First-principles data

## Fe3Pt, (100)-cut slab, film thickness ~7 Å
PBEsol results
density of states within about 0.2 eV of the Fermi energy: 1.067 states/eV per atom
spin polarisation near the Fermi level: -56.99 %
maximum local spin moment: 2.983 μB

## PdCoGe (P-62m, no. 189), neutral Co_Ge defect (next to 3 Co, 2 Ge and 6 Pd), 27 atoms per supercell, pure elements as reference
LDA results
remark: not the ground state; doubtful: it includes the strain energy of another functional's geometry
energy of formation: 2.0 eV

## PtNi3 (C2/m, no. 12), (010) surface, slab thickness = 6.5 Å
HSE06 results
remark: doubtful: it includes the strain energy of another functional's geometry
E_surf: 1.9 J m⁻²

## Hf2Ta2CN3 (P-3m1, no. 164)
r²SCAN+SOC results
density of states within about 0.4 eV of the Fermi energy: 0.292 states/eV per atom